Calculated properties

| compound | space group | method | result |
|---|---|---|---|
| orthorhombic BaGeO3 | - | r²SCAN+rVV10 | volume 16.7 Å³/atom |
| AlBO3 | R-3c | r2SCAN meta-GGA | formation energy -1.96 eV/atom |
| Hg2MoO4·H2O | Pbcn | r2SCAN meta-GGA | volume 16.0 Å³/atom |
| V7Pt | Pm-3 | r2SCAN meta-GGA | lowest plasma frequency of any direction 3.80 eV; highest plasma frequency of any direction 3.80 eV; root-mean-square Fermi velocity 2.53 10⁵ m/s; resistivity times mean free path 9.3 10⁻¹⁶ Ω m²; resistivity times mean free path, along the best axis 9.3 10⁻¹⁶ Ω m²; resistivity times mean free path, along the worst axis 9.3 10⁻¹⁶ Ω m² |